DFT results

* interstitial O near the interface of Al2O3 on Al0.25Ga0.75N(0001), 0.9 Å into the amorphous Al2O3 from interface 1, the Ga face, (0001), of Al0.25Ga0.75N against Al2O3, bonded to 3 Al at charge +1, bonded to 3 Al at charge -2: DFT (r2SCAN) (remark: one site in one model; the defect moves or rebonds away from this site; the same calculation in HSE06 missed its lab check) thermodynamic charge transition level ε(0/-2) referenced to the Al0.25Ga0.75N valence band maximum 1.10 eV
* amorphous InGaZnO4 (cooled at 270 K/ps), O atom (bonded to 3 In and 1 Zn; 2.60 Å from the defect) at an O vacancy with one H 4.0 Å away (charge +1; as H on metal; the missing O was bonded to 1 In and 2 Zn; the metals nearest to the vacant site are Zn at 1.8 Å, In at 2.2 Å, Zn at 2.3 Å, In at 2.8 Å and Ga at 3.1 Å): DFT (r2SCAN) (remark: such values missed their lab check; a learned potential made the glass; includes a lasting rearrangement of the glass) ¹⁷O NMR quadrupolar coupling parameter C_Q 1.88 MHz, ηQ 0.70
* cassiterite (SnO2), S substituting for O, with 1 × 10²⁰ cm⁻³ of charge-neutral defects: HSE06 (partly with r2SCAN force constants) + T-matrix and Boltzmann transport (remark: the same calculation in r2SCAN missed its lab check) mean phonon-defect scattering rate at 1.5 THz (mass perturbation only) 0.013 ns⁻¹, mean phonon-defect scattering rate at 2 THz (mass perturbation only) 0.041 ns⁻¹, mean phonon-defect scattering rate at 3 THz (mass perturbation only) 0.19 ns⁻¹, mean phonon-defect scattering rate at 4 THz (mass perturbation only) 1.2 ns⁻¹, mean phonon-defect scattering rate at 6 THz (mass perturbation only) 23 ns⁻¹, mean phonon-defect scattering rate at 8 THz (mass perturbation only) 10 ns⁻¹
* amorphous Ga2O3 (a-Ga2O3), O atom (bonded to 3 Ga; 3.22 Å from the defect) at an O vacancy with one H 2.5 Å away (charge -1; as H on metal; the missing O was bonded to 3 Ga; the metals nearest to the vacant site are Ga at 1.1 Å, Ga at 1.6 Å, Ga at 2.5 Å, Ga at 3.1 Å and Ga at 3.4 Å): HSE06 on r2SCAN geometries (remark: such values missed their lab check; a learned potential made the glass; metals trap two of the electrons) ¹⁷O NMR quadrupolar coupling parameter C_Q 6.05 MHz
* zincblende SiGe, interstitial Zn, an ordered alloy, charge +1, spin 1/2, about Td symmetry, nucleus: Si with 4 Ge at 2.41 to 2.47 Å and 1 Zn at 2.50 Å, 2.5 Å from the atom with the most spin, mean of 4 alike: DD-PBE0 on HSE06 geometries (remark: the isotropic part lacks core polarization) ²⁹Si isotropic hyperfine coupling constant -54.6 MHz, anisotropic HF interaction constant b for ²⁹Si (defined by A∥ = a + 2b) 0.67 MHz
* hydroxylated α-cristobalite SiO2(101) (single silanols, 4.9 OH/nm²), band of the Se-H stretch of SeH bonded to Hf (one mode per cell) at the reacting site after the step O-HfCl3* + H2Se → O-HfCl2(SeH)* + HCl (earlier: HfCl4 binds at O-H and loses Cl as HCl), 1.6 nm² supercell: rev-vdW-DF2 (remark: not checked against measurements; the product may have lower forms) integrated IR absorption intensity per cell, polarised along the surface normal 3.1 km/mol
* non-crystalline La2Si2O7, reaction La-O + CH3OH → La-OCH3 + H-O of one molecule with one La-O bond, one representative 2.51 Å bond, the attacked lanthanum having 7 O neighbours and the leaving O having 1 Si and 2 La neighbours at 97° and 136° from the bond, in the reacted configuration: r2SCAN+rVV10 (remark: a learned potential made the glass; other bonds change too; the molecule falls apart with no barrier) Bader effective charge of the La being attacked 2.18 e, Bader charge q(O) of the leaving atom -1.51 e, Bader effective charge of the O atom originating from the molecule -1.24 e, Bader charge on the transferred H atom 0.65 e
* 2×1-reconstructed clean Ge(001), reaction C (adatom) + Ge (top layer) → C (top layer) + Ge (adatom) (an adatom's exchange into the top layer), surface cell area 2.56 nm²: rev-vdW-DF2//r2SCAN+rVV10 (remark: not checked against measurements) highest minimum-to-saddle barrier 0.16 eV
* Ru(0001) (clean surface), C atom (in C14H18Ru; bonded to 3 C and Ru) of reacted Ru(EtCp)2 (rearranged), coverage 0.99 × 10¹⁴ cm⁻²: r2SCAN ΔSCF on r2SCAN+rVV10 geometries (remark: its lab check passed, but had no case like this; other products may be lower; a charge-transfer final state, so the main line may lie higher) C 1s core-level binding energy relative to EF (calibrated against one experimental peak) 284.67 eV
* non-crystalline TiSi2O6, one Ar atom, most favorable site in one cell, center to nearest glass atom 3.26 Å before insertion, shortest contact after insertion 3.33 Å for Ar–O, no thermal motion: r2SCAN+rVV10 (remark: a learned potential made the glass; bonds of the glass change) maximum guest harmonic frequency in the frozen-host approximation 70 cm-1, harmonic vibrational frequency of the guest's 2nd highest mode with the glass atoms frozen 50 cm-1, 3rd highest guest harmonic frequency in the frozen-host approximation 30 cm-1
* non-crystalline Zr2Al2O7, reaction Zr-O + H2 → Zr-H + H-O of one molecule with one Zr-O bond, one typical site: 2.21 Å bond, attacked Zr with 7 O neighbors, leaving O with 2 Al and 1 Zr neighbors, angles to the bond 97° and 139°: transition-state theory on r2SCAN+rVV10 (remark: not checked against measurements; a learned potential made the glass; includes the molecule's move from another atom, where it may react more easily; rough, as the saddle's unstable mode wasn't resolved; the attacked bond doesn't fully break; a higher saddle may lie on the way; no tunnelling or back reaction) log10 of the frequency factor in s⁻¹ at 25 °C, zero-point term included 12.4, log10 of the frequency factor in s⁻¹ at 400 °C, zero-point term included 12.4, log10 of the frequency factor in s⁻¹ at 900 °C, zero-point term included 12.3
* SiH3SiH2SiH2 on Co/Si-terminated CoSi(100) with preadsorbed Cp (1.9 nm⁻²), 1.56 nm² surface supercell: optB88-vdW//rev-vdW-DF2 (remark: the same calculation in rev-vdW-DF2 missed its lab check on clean surfaces; an adsorbate has partly split) formation energy (reference species: SiH4(g), H2(g)) -2.69 eV
* hexagonal La2O3 (space group P-3m1, trigonal), vacancy-Zr pair (V_O–Zr_La), charge +1, on the O site with 6 La at 2.73 Å, atom: O with 1 Zr at 2.23 Å, 4 La at 2.68 to 2.80 Å and 2 O at 2.78 to 2.80 Å, 2.2 Å from the defect: r2SCAN ΔSCF (remark: such values missed their lab check) O 1s XPS chemical shift vs. the equivalent site in the defect-free crystal 0.26 eV, O 1s core-level shift with respect to the site-averaged pristine bulk value 0.00 eV, O 1s initial-state CLS vs. the equivalent site in defect-free bulk 0.28 eV, final-state term of the O 1s CLS (referenced to the equivalent site in the defect-free bulk) -0.02 eV
* amorphous indium-zinc oxide (1:2 In:Zn), Zn atom (bonded to 4 O; 3.28 Å from the defect) at interstitial H (charge +1; as a hydroxyl; nearest metals Zn at 2.3 Å, Zn at 2.5 Å, In at 2.7 Å, In at 2.7 Å and In at 2.7 Å): DFT (r2SCAN) (remark: not checked against measurements; a learned potential made the glass; without the cell's charged background, about 0.2 eV higher per unit of positive charge; with the core hole its sign may differ) initial-state ΔBE(Zn 1s) vs. the Zn mean in the defect-free film -0.28 eV, Zn 1s binding energy shift without final-state effects, relative to the same atom in the absence of the defect 0.15 eV
* H2O* + I* → HI* + OH* on Al/Cu-terminated η2-CuAl(001) (b < c < a setting): harmonic transition-state theory on r2SCAN+rVV10//rev-vdW-DF2 (remark: the same calculation in rev-vdW-DF2 missed its lab check on barriers) log10 kb (s⁻¹ per site, unit coverages) at 300 °C 12.5
* GaAs, vacancy-Te pair (V_As–Te_As), spin magnetic moments of 1 and 0 μB in charge states +1 and 0, respectively: DD-r2SCAN (remark: one charge is never the lowest (negative U); such values missed their lab check) vertical optical emission energy, conduction band to defect, charge +1 before capture 0.44 eV, E_abs for hole photoemission to the valence band from q = +1 (vertical) 0.91 eV
* monoclinic ZrO2 (space group P21/c), C on O's site next to Ge on Zr's site, charge +2, at a 3-fold site of O, C1 symmetry, local vibrational mode: the 2nd highest of 2: HSE06 at r2SCAN's lattice (remark: its lab check passed, but had no case like this) mode frequency (harmonic) 1392 cm-1
* Co/Pt(100) (single adatom): transition-state theory on r2SCAN+rVV10 (remark: this method missed its lab check on barriers; the prefactor is assumed, and may be tenfold off) rate constant kex(25 °C) per path for exchange with a surface atom 11 s⁻¹, rate constant kex(100 °C) per path for exchange with a surface atom 2300 s⁻¹, rate constant kex(250 °C) per path for exchange with a surface atom 1.1e+06 s⁻¹, rate constant kex(400 °C) per path for exchange with a surface atom 3.3e+07 s⁻¹
* ZrHfO4 (space group Cmmm, orthorhombic), Ce substituting for Hf: DFT (r2SCAN) (remark: this charge state isn't settled) nearest-neighbor Ce-O distance (charge state +1) 2.18 angstrom, cerium displacement from the lattice site in the +1 charge state 0.10 angstrom
* m-HfO2, Os substituting for Hf, charge 0, spin 1, about C1 symmetry, nucleus: O with 1 Os at 2.01 Å and 2 Hf at 2.11 to 2.16 Å, 2.01 Å from the atom with the most spin: PBEsol on HSE06 geometries isotropic hyperfine interaction with the oxygen-17 nucleus -0.61 MHz, ¹⁷O anisotropic hfi parameter (A∥ − a)/2 -6.70 MHz, ¹⁷O NQCC -4.23 MHz, N↑ − N↓ in the atom's Voronoi cell 0.106 electrons
* Ag (space group Fm-3m, cubic), freestanding 0.71 nm (111) film, 3-atomic-layer slab, ordered F adsorption on the top side at a coverage of 6.9 × 10¹⁴ atoms/cm²: DFT (r2SCAN) (remark: not checked against measurements) surface binding energy per adsorbed F atom with respect to ½ F2 (negative if favourable, not ZPE-corrected) -2.68 eV
* Al3Nb (space group I4/mmm, tetragonal), Bi diffusion via vacancies, substituting for Al, as a complex with a vacant Al site: optB86b-vdW on r2SCAN geometries (remark: not checked against measurements; activation energies built on it missed their lab check) migration energy in the (001) plane 1.01 eV, upper limit on the migration energy for diffusion in all three dimensions 1.92 eV, highest transition-state energy among the impurity hops, referenced to the ground-state impurity–vacancy complex 0.66 eV
* a bilayer of GaSe-type In2SeTe (Te-In-In-Se from the bottom) on GaSe-type In2SeTe (Se-In-In-Te from the bottom) in AbbA BccB stacking, sites lettered from the bottom, anions in capitals: HSE06 on r2SCAN+rVV10 geometries (remark: not checked against measurements) calculated band gap Eg 1.6 eV
* gas-phase dissociative ionization e⁻ + GaMe2(hmds) → GaMe2⁺ + hmds + 2 e⁻, hmds: bis(trimethylsilyl)amido: B2GP-PLYP-D3(BJ)//ωB97X-D3(BJ) (remark: not checked against measurements) thermochemical reaction threshold ΔE(0 K) 10.18 eV